Simulation summary

[r2SCAN] Pt-Cu-Zn compound Pt₂Cu₄Zn (C2/m, no. 12): rms group velocity of electrons at the Fermi energy = 7.10 10⁵ m/s, plasma frequency along the a axis = 6.39 eV, Drude plasma frequency for E ∥ b = 5.86 eV, ω_p,c = 6.14 eV
[HSE06, of the electrons alone, at long wavelengths] rubidium lithium lutetium oxide (RbLi₃Lu₂O₅) (Cmcm, no. 63): n_max − n_min = 0.088, refractive index = 1.795
[r2SCAN] Pt-Be-Al compound PtBe₄Al (P6̄m2, no. 187): bulk modulus B_0 = 149 GPa
[r2SCAN] Li₃CaSbO₅ (P1̄, no. 2), (1̄31) surface plane: E_surf = 0.91 J m⁻²
[phonons alone in r2SCAN, at 300 K] Cu6ZnAl (Fm-3m), spin-orbit: if heavy: resistivity due to electron-phonon scattering at 300 K = 3.94 uOhm cm, r2SCAN electron mean free path at 300 K, including any spin-orbit correction = 20.7 nm
[r2SCAN+rVV10] CsRb₂BaBi₄O₁₂ (P4/mmm, no. 123): modulus of elasticity in shear = 83 GPa, modulus of elasticity in tension = 203 GPa
[r2SCAN+rVV10] Föppl-structure Li₂O₂: calculated density = 2.42 g/cm3, signed distance to the hull of all other phases (positive above) = -46 meV atom⁻¹, cohesive energy = 3.80 eV per atom; vs expt.: density 2.31 g/cm³ (hexagonal, 298 K)
[r2SCAN] β-ReO₂: highest magnetic moment on any atom = 0.33 μB, magnetization = 0.00 T, energy by which FM order is favored over the best competing order = -25 meV per magnetic atom